Simulation summary

According to HSE, the calcium–fluorine complex (Ca_Ga–F_N) in GaN (minimum-energy configuration at every charge state) (remark: a charge isn't stable at this strain; not checked against measurements) has a change in formation energy at a hydrostatic volume change of +1.5% (charge -1, Fermi level at the valence band top) of -271 meV.
At the HSE level, the nitrogen–yttrium complex (N_O–Y_Ti) in anatase TiO2 (minimum-energy configuration at every charge state) (remark: an unsure charge correction; the pair may not be bound; not checked against measurements) shows a change in formation energy at a hydrostatic volume change of +1.5% (charge -2, Fermi level at the valence band top) of -358 meV, a change in formation energy at +2% biaxial strain in the (001) plane (charge -2, Fermi level at the valence band top) of -512 meV and a change in formation energy at +1% strain under uniaxial stress along [100] in the most favourable orientation (charge -2, Fermi level at the valence band top) of -114 meV.